First-principles data

1. LiRh3 in Imm2, (001) top surface, current along [100], single crystal with fully diffuse surfaces: r²SCAN + a Boltzmann size-effect model (remark: not checked against measurements; its bulk resistivity comes from a calculation that missed its lab check) 295 K resistivity of a 5 nm-thick film 10.0 μΩ·cm, 295 K resistivity of a 10 nm-thick film 8.79 μΩ·cm, 295 K resistivity of a 20 nm-thick film 8.11 μΩ·cm